crystal	case	method	remark	result
gold (100) surface, bare before adsorption, with 17.8 × 10¹⁴ S atoms/cm² adsorbed	reaction H2S(g) → S(surface) + H2(g), lateral cell area of 1.34 nm²	rev-vdW-DF2//r²SCAN+rVV10	r2SCAN+rVV10 missed its lab check; a rebuilt layer, which a real surface needn't reach	mean reaction energy between zero coverage and this coverage -0.08 eV
initially bare diamond(100), with symmetric dimers (2×1), after adsorbing 4.0 HCl per nm²	reaction HCl(g) → HCl(surface, split or whole), lateral cell area of 1.01 nm²	r²SCAN+rVV10	this method missed its lab check on metals; r2SCAN+rVV10's magnetism here may be an artefact	mean reaction energy between zero coverage and this coverage -3.47 eV; ΔE_r averaged over the coverage interval starting at 1.0 nm⁻² and ending at this coverage -3.48 eV
tantalum (110) surface, bare before adsorption, with 13.0 × 10¹⁴ Cl atoms/cm² adsorbed	reaction Cl(g) → Cl(surface), lateral cell area of 0.92 nm²	RPBE//r²SCAN+rVV10	r2SCAN+rVV10 missed its lab check	mean reaction energy between zero coverage and this coverage -3.28 eV
previously adsorbate-free (110) face of rutile-structure SnO2 loaded with 2.3 HF per square nanometer	reaction HF(g) → HF(surface, split or whole), lateral cell area of 1.29 nm²	rev-vdW-DF2//r²SCAN+rVV10	not checked against measurements; sensitive to the slab's thickness	mean reaction energy between zero coverage and this coverage -1.93 eV; ΔE_r averaged over the coverage interval starting at 1.6 nm⁻² and ending at this coverage -1.88 eV
4H-SiC(000-1) with each top C singly capped by H, 1.0 H per nm² of which are replaced by Br	reaction H(surface) + 1/2 Br2(g) → Br(surface) + 1/2 H2(g), lateral cell area of 0.98 nm²	rev-vdW-DF2//r²SCAN+rVV10	r2SCAN+rVV10 missed its lab check on metals; on the hexagonally stacked one of this polytype's two terraces	mean reaction energy between zero coverage and this coverage -0.05 eV
surface obtained from bare amorphous Al2O3 by removing 9.9 O per nm² and filling the vacated sites with S	reaction O(surface) + 1/2 S2(g) → S(surface) + 1/2 O2(g), lateral cell area of 1.11 nm²	HSE06//r²SCAN+rVV10	not checked against measurements; a rebuilt layer, which a real surface needn't reach; one patch of a glass that a learned potential made; the slab may be too thin	mean reaction energy between zero coverage and this coverage 2.33 eV
β-Si3N4(0001) with 6.0 OH and 6.0 NH per nm², after adsorbing 0.7 HCl per nm²	reaction HCl(g) → HCl(surface, split or whole), 1.50 nm² cell	rev-vdW-DF2//r²SCAN+rVV10	not checked against measurements; the starting surface has a lower form	mean reaction energy between zero coverage and this coverage -0.47 eV
silver (111) surface, bare before adsorption, with 3.5 × 10¹⁴ O atoms/cm² adsorbed	reaction O(g) → O(surface), lateral cell area of 0.86 nm²	r²SCAN+rVV10	this method missed its lab check	mean reaction energy between zero coverage and this coverage -3.44 eV